Calculated properties

When interstitial N next to a vacancy of W in W5Si3 [I4/mcm] (vacancy on the 16k W site, in a hole beside the vacant site) is calculated with r2SCAN (remark: not checked against measurements; a lower pair with a displaced host atom isn't counted), the formation energy relative to that of N's most stable site (extreme W-rich limit, where a native defect costs no energy) is 1.19 eV, the formation energy relative to that of N's most stable site (extreme Si-rich limit, where a native defect costs no energy) is 0.60 eV and the formation energy relative to that of N's most stable site (chemical potentials midway between their two extremes) is 0.60 eV. When an O atom (in C2H3O2; bonded to C; accepting 2 H bonds from O) of the adsorbed product of the step OH* + AcOH → OAc* + H2O on hydroxylated anatase TiO2(001), with 4.7 terminal OH per nm² (coverage 0.78 per nm²) is calculated with PBEsol ΔSCF on r2SCAN+rVV10 geometries (remark: the real surface's full reconstruction is left out; the product may have lower forms), the core-level O 1s binding energy (from the vacuum level of the adsorbate-free surface, calibrated to one measured line) is 537.38 eV and the core-level O 1s binding-energy shift (relative to the substrate's own line) is 1.69 eV.